DFT results

We ran BEEF-vdW on the (100) surface of Sb$_{5}$Se$_{5}$S$_{2}$ [C2/m, no. 12] (thickness t = 6.6 Å) (remark: doubtful) and found that its density of states within about 0.2 eV of the Fermi level is 0.261 states/eV per atom.

When a neutral Al-site vacancy (next to 9 Al and 3 Ga) in Ga$_{2}$Al$_{3}$ [R$\bar{3}$m, no. 166] (65 atoms per supercell) is calculated with PBEsol, the density of states within about 0.4 eV of the Fermi level is 0.381 states/eV per atom.